amorphous HfO2 with 6.7×10¹⁴ OH/cm², reaction O-H* + HfCl4 → O-HfCl3* + HCl at a full inhibitor layer of pivalic acid (bound by tBuCOOH + OH* → C5H9O2* + H2O; 3.3 per nm²), 10 Pa gas pressure, 1.19 nm² cell by transition-state theory on ωB97M-V//r2SCAN+rVV10 (remark: not checked against measurements; one patch of a glass that a learned potential made; the inhibitors move aside, over an unknown barrier; with estimated vibrations) → Arrhenius activation energy for product desorption into the gas phase at 250 °C 0.70 eV, 250 °C desorption rate constant of the gaseous product, as log10(k/s⁻¹) 7.5